[DFT-r2SCAN] B₆Dy₅MoO₁₈ (space group #147): atomic volume = 11.5 Å^3/atom
[r²SCAN+U] Ba₂CdCrO₆ (space group #225): atomic volume = 13.6 Å^3/atom
[DFT-HSE06] Ni₅O₁₅Sb₄ (space group #4): atomic volume = 12.2 Å^3/atom
[DFT-r2SCAN] LaLuO₃ (space group #8): atomic volume = 14.9 Å^3/atom
[DFT-r2SCAN] Ni2As (space group P4/nmm): atomic volume = 12.4 Å^3/atom
[r²SCAN+rVV10] Bi₃In₅O (space group #140): atomic volume = 26.2 Å^3/atom
[r²SCAN+rVV10] Li4CdGe2Te3S4 (space group C2): atomic volume = 24.4 Å^3/atom
[r²SCAN+rVV10] W3TeS5 (space group Cmc21): atomic volume = 19.6 Å^3/atom
[DFT-r2SCAN] Li4BaSrCaSi2N6 (space group C2): atomic volume = 12.2 Å^3/atom
[DFT-r2SCAN] V2Mo2O11 (space group P21/c): atomic volume = 13.4 Å^3/atom
[DFT-r2SCAN] InPtSc (space group #189): atomic volume = 19.4 Å^3/atom
[r²SCAN+rVV10] Nb₇S₁₆Sn (space group #51): atomic volume = 20.0 Å^3/atom
[PBE0] Ge₂Na₂O₃ (space group #199): atomic volume = 14.8 Å^3/atom
[DFT-r2SCAN] Ir₂Si (space group #62): atomic volume = 13.4 Å^3/atom
[DFT-r2SCAN] PdRhSi (space group #216): atomic volume = 14.7 Å^3/atom
[DFT-r2SCAN] MoNbSb (space group #129): atomic volume = 20.2 Å^3/atom